DFT results

With r2SCAN meta-GGA, we obtain for the (1$\bar{1}$0) surface of KBa$_7$W$_8$O$_{32}$ (space group P1) a surface energy per unit area of 0.5 J/m².

Calculations on the (10$\bar{1}$) surface of Bi$_5$Ir$_2$O$_{12}$ (space group C2/m) with r2SCAN meta-GGA yield a surface energy per unit area of 0.4 J/m².

With r2SCAN meta-GGA, we obtain for the (11$\bar{2}$2) surface of La$_5$Ge$_3$ (space group P6$_3$/mcm) a surface energy per unit area of 0.8 J/m².

With DFT (PBEsol), we obtain for the (111) surface of scandium digermanide (ScGe$_2$) (space group Cmcm) a surface energy per unit area of 1.1 J/m².

With r2SCAN meta-GGA, we obtain for the (111) surface of Ti$_6$HgBi (space group Pm$\bar{3}$) a surface energy per unit area of 1.7 J/m².

With DFT (PBEsol), we obtain for the (102) surface of KSrTa$_2$O$_6$ (space group P4/mmm) a surface energy per unit area of 1.3 J/m².

With r2SCAN meta-GGA, we obtain for the (010) surface of CdInAlO4 (space group Cmcm) a surface energy per unit area of 1.3 J/m².

Calculations on the (123) surface of Y$_3$Ag$_3$Ga$_8$ (space group Immm) with DFT (PBEsol) yield a surface energy per unit area of 1.1 J/m².

Calculations on the (101) surface of Nb$_2$Cr$_2$C$_3$ (space group C2/m) with r2SCAN+rVV10 yield a surface energy per unit area of 2.4 J/m².

Calculations on the (102) surface of CaMgPt$_2$P$_2$ (space group Pmc2$_1$) with r2SCAN meta-GGA yield a surface energy per unit area of 1.1 J/m².

With r2SCAN meta-GGA, we obtain for the (111) surface of B-niobium(V) oxide a surface energy per unit area of 0.8 J/m².

With RPBE, we obtain for the (10$\bar{1}$1) surface of ZnSnBiSb (space group R3m) a surface energy per unit area of 0.3 J/m².

Calculations on the (110) surface of GaHf$_3$N$_4$ (space group Pm$\bar{3}$m) with r2SCAN+rVV10 yield a surface energy per unit area of 1.1 J/m².

With r2SCAN meta-GGA, we obtain for the (111) surface of Ta$_{11}$PdSi$_{24}$ (space group C2) a surface energy per unit area of 1.9 J/m².

With r2SCAN meta-GGA, we obtain for the (101) surface of Ti$_5$Rh$_6$Al (space group Immm) a surface energy per unit area of 2.4 J/m².

Calculations on the (100) surface of Sr$_5$La$_6$Nb$_4$O$_{24}$ (space group I4$_1$/a) with r2SCAN meta-GGA yield a surface energy per unit area of 1.0 J/m².

Calculations on the (01$\bar{1}$2) surface of ZnIn$_2$SnO$_6$ (space group R3) with r2SCAN meta-GGA yield a surface energy per unit area of 1.4 J/m².

With r2SCAN+rVV10, we obtain for the (011) surface of BeSiAsP (space group I212121) a surface energy per unit area of 1.3 J/m².

Calculations on the (111) surface of Pt$_7$Ge (space group Fm$\bar{3}$m) with r2SCAN meta-GGA yield a surface energy per unit area of 1.5 J/m².

With r2SCAN meta-GGA, we obtain for the (001) surface of HfNi$_{12}$Ga$_3$ (space group P4/mmm) a surface energy per unit area of 2.2 J/m².

Calculations on the (001) surface of Os$_3$PtAl$_4$ (space group P4/mmm) with r2SCAN meta-GGA yield a surface energy per unit area of 2.2 J/m².

With r2SCAN+rVV10, we obtain for the (20-1) surface of Cu2ZnSnTe3Se (space group P1) a surface energy per unit area of 0.5 J/m².

Calculations on the (310) surface of La4Si3 (space group I-43d) with r2SCAN meta-GGA yield a surface energy per unit area of 1.0 J/m².

Calculations on the (100) surface of potassium tetraperoxoniobate (K$_3$Nb(O$_2$)$_4$) (space group I$\bar{4}$2m) with r2SCAN meta-GGA (remark: may be polar) yield a surface energy per unit area of 0.6 J/m².